Simulation summary

monoclinic CuAgZnSiTe₄ (C2, #5); SevenNet-l3i5 (machine-learned potential); energy relative to the composition-weighted average of Cu₂ZnSiTe₄ and Ag₂ZnSiTe₄ in their I-42m forms: 3.791 meV/atom